{"compound": "HfZrTi2O8", "space_group": "P2", "method": "PBE", "volume [Å³/atom]": 13.0}
{"compound": "GeSiO4", "space_group": "P321", "method": "SevenNet-l3i5 (machine-learned potential)", "volume [Å³/atom]": 17.2}
{"compound": "W3Ni", "space_group": "Pm-3m", "method": "EAM (force field)", "volume [Å³/atom]": 15.9}
{"compound": "Mg2SiGeP4", "space_group": "I-4", "method": "PET-OMat-S (machine-learned potential)", "volume [Å³/atom]": 21.9}